Q: What does HSE06 on r2SCAN geometries give for a Ga atom (bonded to 5 O; 3.45 Å from the defect) at an O vacancy (charge 0; the missing O was bonded to 3 In and 1 Zn; nearest metals Zn at 1.7 Å, In at 1.8 Å, In at 2.6 Å, In at 3.1 Å and In at 3.3 Å) in a-InGaZnO₄ obtained at a quenching rate of 3 K ps⁻¹ (remark: such values missed their lab check; a learned potential made the glass)?
A: The quadrupole coupling C_Q of ⁷¹Ga is 17.9 MHz.

Q: What does rev-vdW-DF2//r2SCAN+rVV10 give for the reaction O-H* + Hf(NO3)4 → O-Hf(NO3)3* + HNO3 at a full inhibitor layer of (dimethylamino)trimethylsilane (bound by SiMe3(NMe2) + H* → SiC3H9* + C2H7N; 2.8 per nm²), less one molecule per cell, on amorphous SiO2 with 4.1 OH per nm² (1.45 nm² cell) (remark: not checked against measurements; one patch of a glass that a learned potential made; the slab has a lower form)?
A: The transition-state energy (relative to the separated reactants) is -0.41 eV, the activation barrier (from the adsorbed state) is 0.36 eV, the shift of the transition-state energy by the inhibitor (inhibited less uninhibited surface, each at its best site) is -0.17 eV, the reaction energy (from the separated reactants to the adsorbed products) is -0.45 eV and the reaction energy (from the separated reactants to the separated products) is 0.27 eV.

Q: What does HSE06-D3//r2SCAN+rVV10 give for SiH2 adsorbed on hydroxylated monoclinic HfO2(-111), with 2.3 terminal OH and 2.3 bridging OH per nm² (coverage 0.76 per nm², intact) (remark: not checked against measurements)?
A: The adsorption energy (negative if bound) is -2.70 eV.

Q: What does transition-state theory on r2SCAN+rVV10 give for tricarbonyl(trimethylenemethane)ruthenium adsorbed on a full inhibitor layer of aniline (bound by aniline → C6H6N* + ½ H2; 1.9 per nm²) on bare Ru(0001) (1.57 nm² cell) (remark: not checked against measurements; with estimated vibrations)?
A: The Arrhenius activation energy of molecular desorption (250 °C) is 3.85 eV, the log10 of the prefactor of molecular desorption in s⁻¹ (250 °C) is 18.2, the log10 of the rate constant of molecular desorption in s⁻¹ (150 °C) is -27.7, the log10 of the rate constant of molecular desorption in s⁻¹ (250 °C) is -18.9 and the log10 of the rate constant of molecular desorption in s⁻¹ (350 °C) is -12.9.